Within r2SCAN meta-GGA, Sc4Sb3 in C2/m, No. 12 is found to have a net magnetization of 0.2 μB/atom.

Within r2SCAN meta-GGA, CsLaO2 in P6_3/mmc, No. 194 is found to have a conduction-band effective mass parallel to the ab plane of 0.51 m₀ and an effective electron mass in the c direction of 0.74 m₀.

Within r²SCAN+rVV10, CsSr2PuCl8 in Pmmm, No. 47 is found to have an electron effective mass along [010] of 29 m₀ and an electron m* (∥ a) of 35 m₀.

Within r2SCAN meta-GGA, SrCuGaF6 in C2 is found to have a size of the Cu NMR quadrupolar coupling CQ of 22.7 MHz, a highest nuclear quadrupole resonance frequency of copper of 11.8 MHz, an EFG Vzz (Ga) of -2.14 ×10²¹ V/m², a (Vxx − Vyy)/Vzz at the Ga site of 0.17, a size of the Ga NMR quadrupolar coupling CQ of 8.85 MHz and a highest nuclear quadrupole resonance frequency of gallium of 4.45 MHz.

YNi6Ge4 in P-6m2, No. 187 was studied in r2SCAN meta-GGA, where its ε2^inter(0.5 eV) equals 73, its ε2^inter(0.75 eV) equals 46, its ε2^inter(1 eV) equals 28, its ε2^inter(1.25 eV) equals 23, its ε2^inter(1.5 eV) equals 21 and its ε2^inter(2 eV) equals 19.

C9H7ClN2S2 in P2_1, No. 4 was studied in r²SCAN+rVV10, where its energy separation between the two highest valence bands equals 0.00 eV.

MnSn5Se6 in C2/m, No. 12 was studied in r²SCAN+rVV10, where its average net Bader charge per Mn atom equals 1.16 e, its average net Bader charge per Sn atom equals 0.92 e and its average net Bader charge per Se atom equals -0.96 e.

Within r²SCAN shifted to the HSE06 gap with spin–orbit coupling, NaPb2BiCl8 in P2/m is found to have a refractive index n for 589 nm light polarised at 33° to the c axis of 2.13, a real part of the refractive index for E ∥ b at 589 nm of 2.15 and a n(589 nm) at 33° from the a axis of 2.16.

Within r²SCAN shifted to the HSE06 gap, TlMnRuO6 in P312 is found to have a refractive index in the long-wavelength limit of 2.83, a high-frequency dielectric constant ε∞ of 8.00, a 589 nm refractive index of 3.52, a long-wavelength Δn of 0.255, an optical anisotropy Δn (589 nm) of 0.566 and an optical absorption edge at 1 μm⁻¹ (direct transitions only) of 2.18 eV.

shandite-type Rh3Pb2Se2 was studied in r2SCAN meta-GGA, where its resistivity–mean free path product along the worst axis equals 33.4 ×10⁻¹⁶ Ω m².

Within HSE06 hybrid DFT, K2YPuO4 in P2/m, No. 10 is found to have a computed Eg^dir of 2.66 eV.

Sr4AuN2 in Cmcm, No. 63 was studied in r²SCAN+rVV10, where its ratio of absorption cross-section to particle volume for a small sphere suspended in water at wavelengths of 400 to 700 nm equals 23 μm²/μm³ and its ratio of absorption cross-section to particle volume for a small sphere suspended in water at wavelengths of 700 to 1350 nm equals 7.6 μm²/μm³.

Within HSE06 hybrid DFT, YRu2IrC in P4/mmm, No. 123 is found to have a computed E_gap of 0.0 eV.

ZrNi4Zn8 in I4/mmm was studied in r2SCAN meta-GGA, where its N(EF) equals 0.53 per eV per atom.

Ag2CdSnS4 in Pc was studied in r²SCAN+rVV10, where its per-atom electron population of the occupied Ag(4d) states equals 9.8, its DOS-weighted average of E − E_VBM over occupied Ag 4d states equals -2.89 eV, its per-atom electron population of the occupied Cd(4d) states equals 10, its DOS-weighted average of E − E_VBM over occupied Cd 4d states equals -8.20 eV, its per-atom electron population of the occupied Sn(5s) states equals 1.2 and its DOS-weighted average of E − E_VBM over occupied Sn 5s states equals -8.80 eV.

Within r²SCAN shifted to the HSE06 gap, CaSiF6·2H2O in P21/c is found to have an optical absorption edge at 1 μm⁻¹ (direct transitions only) of 9.08 eV, a computed E_onset − Eg of 0.13 eV, an optical absorption edge at 10 μm⁻¹ (direct transitions only) of 10.42 eV, an optical absorption coefficient for vertical transitions at a wavelength of 589 nm of 0.00 per μm and a theoretical maximum power conversion efficiency of a 0.5 μm thick solar cell from direct absorption of 0.0 %.